Calculated properties

1. HfPd4Zn5 in P4/mmm, tetragonal, (101) face, film thickness 6.0 Å: hybrid DFT (HSE06) work function 4.18 eV
2. AgAl3 in P4/nmm, tetragonal, (100) face, film thickness 7.2 Å: DFT (r2SCAN) work function 4.12 eV
3. Mg5TiIr6 in Immm, (001) surface, 13.0 Å film: hybrid DFT (HSE06) work function 4.11 eV
4. Ta2Te2Se in C2/m, sheet, 1 layer: SOGGA work function 4.74 eV
5. LuCd, (110) film, about 13 Å thick, with In for the outermost Cd: WC work function 3.68 eV
6. CMoTi in I41md, tetragonal, (110) face, film thickness 4.5 Å: BEEF-vdW work function 3.74 eV
7. As2PdY2 in P63mc, hexagonal, (10-10) face, film thickness 14.7 Å: hybrid DFT (HSE06) work function 3.71 eV
8. Ti5Ru4Rh in P4/mmm, (110) surface, 8.6 Å film: optB88-vdW work function 4.24 eV